Computed values

* Fe2ScSi2 (Pbcm): r2SCAN per cent change in a-axis length for a unit-cell volume change of 1 per cent 0.34, percent change in lattice parameter b per 1% change in volume 0.28, linear strain along c (%) per 1% increase in volume 0.38